{"compound": "CH adsorbed on Ru(0001) precovered with 3.9 O per nm²", "system": "1.02 nm² cell", "method": "rev-vdW-DF2", "closest C(ads)–Ru(surf) contact [Å]": 2.00, "d_C–H of the adsorbed species [Å]": 1.10}